Formula & Space group & Method & Result \\
\hline
Ti$_{3}$WC$_{4}$ & R$\bar{3}$m, rhombohedral & r²SCAN & Ti 3d partial density of states at the Fermi level per eV per Ti atom 0.27; W 5d partial density of states at the Fermi level per eV per W atom 0.43; C 2p partial density of states at the Fermi level per eV per C atom 0.13 \\
Yb$_{2}$ScNbO$_{6}$ & Fm$\bar{3}$m, cubic & r²SCAN & electron DOS mass m$_{de}$ 1.4 mₑ; 300 K effective density of conduction-band states N$_{C}$ 4e+19 cm^-3; gap to the next-higher conduction band 0.00 eV; splitting of the top two valence bands 0.00 eV \\
MgPdAg$_{2}$ & P4/mmm, tetragonal & r²SCAN & optical dielectric constant (real part, 633 nm) -14; ε$_{2}$ at 633 nm 8.5 \\
(H3O)HSO4 & P21/c & r2SCAN+rVV10 & bulk modulus K 23 GPa \\
ZrTiC & C2/m, monoclinic & r²SCAN & volume-normalised absorption cross-section of a small spherical particle in water over 400–700 nm 18 μm²/μm³; volume-normalised absorption cross-section of a small spherical particle in water over 700–1350 nm 6.6 μm²/μm³ \\
monoclinic UCa2Cs3Se6 & C2/m & r2SCAN+rVV10 & effective mass of electrons 7.70 mₑ \\
LaGa$_{4}$Al & Cmcm, orthorhombic & r²SCAN & elastic stiffness constant C$_{11}$ 90.1 GPa; elastic stiffness constant C$_{12}$ 51.8 GPa; elastic stiffness constant C$_{13}$ 55.7 GPa; elastic stiffness constant C$_{22}$ 113 GPa; elastic stiffness constant C$_{23}$ 31.4 GPa; elastic stiffness constant C$_{33}$ 124 GPa \\
CuMgTi(PO4)3 & R3c & r²SCAN & P-site V$_{zz}$ 1.84 ×10²¹ V/m²; EFG asymmetry parameter η at the P site 0.67 \\
V$_{3}$Mo$_{3}$Ge$_{2}$ & R32, rhombohedral & r²SCAN & V/N 14.1 Å^3/atom \\
C$_{14}$H$_{17}$NO$_{3}$ & P$\bar{1}$, triclinic & r2SCAN+rVV10 & enthalpy of formation -0.25 eV per atom \\
Pd2PtCu & Cmmm & r²SCAN & average volume of palladium atoms by Bader partitioning 14.7 Å³; average volume of platinum atoms by Bader partitioning 16.4 Å³; average volume of copper atoms by Bader partitioning 11.2 Å³ \\
Fr$_{3}$Rb(TeO$_{3}$)$_{2}$ & P$\bar{3}$m1, trigonal & r2SCAN+rVV10 & Rb 4p orbital occupancy per atom 6.0; occupied Rb 4p band centre relative to the VBM -8.78 eV; Te 5s orbital occupancy per atom 1.2; occupied Te 5s band centre relative to the VBM -7.95 eV; Te 5p orbital occupancy per atom 2.1; occupied Te 5p band centre relative to the VBM -3.42 eV \\